Computed values

H_i–V_O in quartz (silica) (space group P3221, no. 154) (ground-state structure at each charge state q) was studied in r²SCAN (remark: not checked against measurements), where its lowest principal value of the defect elastic dipole, q = +1, Fermi energy at the valence-band maximum (expansion positive) equals -4.8 eV, its intermediate principal value of the elastic dipole tensor (positive = expansive) for charge state +1, Fermi level at the VBM equals -1.5 eV and its P_max(q = +1, EF = E_VBM), largest eigenvalue of the elastic dipole tensor (positive = expansion) equals 2.7 eV.

the reaction Al(EtCp)* → Al* + (EtCp)* on Al/Ni-terminated NiAl(110) was studied in harmonic transition-state theory on optB88-vdW//rev-vdW-DF2 (remark: the same calculation in rev-vdW-DF2 missed its lab check on barriers), where its 200 °C forward rate constant, log10(k/s⁻¹) equals -4.8, its 300 °C forward rate constant, log10(k/s⁻¹) equals -1.6, its 400 °C forward rate constant, log10(k/s⁻¹) equals 0.6, its log10 of the backward rate constant in site⁻¹ s⁻¹ at 300 °C and unit coverages equals 10.8 and its log10 of the fraction of gas-phase collisions with the surface that lead to reaction at 300 °C equals 0.0.